rhombohedral ordered Mg0.6Zn0.4S0.6Se0.4 in R3m by DFT-LDA -> formation energy -1.13 eV/atom
monoclinic Sb2Ti4O11 in C2/m by SevenNet-0+D3(BJ) (machine-learned potential) -> formation energy -2.59 eV/atom
tetragonal SrAg2Te2 in I4/mmm by r²SCAN -> formation energy -0.80 eV/atom
monoclinic Pb6S3SeTe2 in C2/m by GGA-PBEsol -> formation energy -0.48 eV/atom
rhombohedral CuInSn in R-3m by PET-MAD-S 1.6 (machine-learned potential) -> formation energy -0.01 eV/atom
orthorhombic Sc3Ni6Zn2In in Immm by SevenNet-0 (machine-learned potential) -> formation energy -0.45 eV/atom
orthorhombic MgSiPAs in I2_12_12_1 by r²SCAN -> formation energy -0.47 eV/atom
monoclinic IrAgCu2 in P2/m by MS0 (remark: doubtful: it includes the strain energy of another functional's geometry) -> formation energy 0.26 eV/atom
rhombohedral ordered In0.4Al0.6As0.8Sb0.2 in R3m by DFT-LDA -> formation energy -0.27 eV/atom
MgCuAgSiSe4 in I-4 by DFT-LDA -> formation energy -0.47 eV/atom
orthorhombic Sr2Ag2AsPO8 in Amm2 by PBEsol+D3(BJ) -> formation energy -1.98 eV/atom
cubic V6In2N in Fm-3m by HSE -> formation energy -0.27 eV/atom
hexagonal CsPdH3 in P6_3/mmc by r²SCAN -> formation energy -0.24 eV/atom
orthorhombic ordered Hf0.25Zr0.5Ti0.25O2 in Imm2 by r²SCAN -> formation energy -3.59 eV/atom
trigonal Li3LaAs2 in P-3m1 by PET-OMat-S (machine-learned potential) -> formation energy -1.02 eV/atom
tetragonal ordered Na2S0.5Se0.5 in P4/mmm by mBEEF -> formation energy -1.25 eV/atom
rhombohedral ordered IrSbSe0.75S0.25 in R3 by HSE -> formation energy -0.65 eV/atom
monoclinic SnSi4C3Ge2 in Cm by GGA-PBEsol -> formation energy 0.23 eV/atom
tetragonal WPtCd in P4/nmm by GGA-PBEsol -> formation energy -0.17 eV/atom
cubic InSe in F-43m by PET-MAD-S 1.6 (machine-learned potential) (remark: doubtful: it includes the strain energy of another functional's geometry) -> formation energy -0.31 eV/atom; vs measured: InSe (phase not stated): formation enthalpy = -118 kJ/mol (powder, 298.15 K, uncertainty 13 kJ/mol, auxiliary data not documented, oxygen combustion calorimetry)
tetragonal TiMoWAl in P4mm by r²SCAN -> formation energy -0.22 eV/atom
MgCa3O4 in P-43m by r²SCAN -> formation energy -2.89 eV/atom
triclinic ordered Zn0.5Cd0.5Se0.25S0.75 in P1 by PET-OMAD-S+D3(BJ) (machine-learned potential) -> formation energy -0.63 eV/atom
monoclinic ordered Hf0.5Ti0.5TaN in Pm by vdW-DF-cx (remark: doubtful: it includes the strain energy of another functional's geometry) -> formation energy -1.26 eV/atom
monoclinic SnPb5S2Se4 in C2/m by optB86b-vdW (remark: doubtful: it includes the strain energy of another functional's geometry) -> formation energy -0.58 eV/atom
orthorhombic Nb3CON in Imm2 by HSE -> formation energy -1.26 eV/atom
MgCdCu in P4/nmm by PET-MAD-S 1.6 (machine-learned potential) -> formation energy -0.05 eV/atom
monoclinic ordered Zr0.5Ti0.5Se3 in Pm by DFT-LDA -> formation energy -0.98 eV/atom
cubic SrCaPtCu in F-43m by SG4 -> formation energy -0.28 eV/atom
hexagonal Ru3Sb in P6_3/mmc by r²SCAN -> formation energy 0.24 eV/atom
hexagonal Ti6HfAl in P-6m2 by GGA-PBEsol -> formation energy -0.07 eV/atom
monoclinic ZnPbSn2S2Se2 in P2/m by r2SCAN-L -> formation energy -0.44 eV/atom